First-principles data

orthorhombic ZnZr3N in Cmcm; r2SCAN; formation energy from the elements -1.0 eV atom⁻¹
tetragonal HgLa5Te4 in I4/m; r²SCAN+rVV10; formation energy from the elements -1.6 eV atom⁻¹
triclinic Ta8Sr20O39 in P1; r2SCAN; formation energy from the elements -3.2 eV atom⁻¹
cubic CaZrO3 in Pm-3m; r2SCAN; formation energy from the elements -3.4 eV atom⁻¹ [experiment: CaZrO3 (Pnma): formation enthalpy = -1766.9 kJ/mol (298 K)]
orthorhombic Hf15PdN8 in Imm2; r2SCAN; formation energy from the elements -1.2 eV atom⁻¹
orthorhombic SiCH4Br in Pbca; HSEsol; formation energy from the elements -0.3 eV atom⁻¹
Cu3In2GaSe6 in C2; r²SCAN+rVV10; formation energy from the elements -0.5 eV atom⁻¹
tetragonal Hg4Te3S in P-4m2; r2SCAN; formation energy from the elements -0.2 eV atom⁻¹